Calculated properties

At the LDA on r2SCAN+rVV10 geometries level, a freestanding anatase-phase (I41/amd) TiO₂ nanosheet with (101) faces and 4 cation layers (double-sided adsorption, 1 H₂O per side per (2×1) cell of 39 Å²) (remark: not checked against measurements; these methods wrongly put other TiO2 phases below rutile) shows a total energy minus the energies of bulk rutile (P42/mnm) and isolated H₂O at 0 K of 57.4 meV per cation and a total energy of the uncleaved crystal relative to that of bulk rutile (space group P42/mnm) of -35.8 meV per cation.